Within PBEsol, Cl diffusion in bulk fcc Rh (remark: the same calculation in r2SCAN missed its lab check) is found to have a migration barrier of the Cl_Rh–V_Rh complex of 2.39 eV and a migration barrier of the Cl interstitial or interstitialcy of 1.51 eV.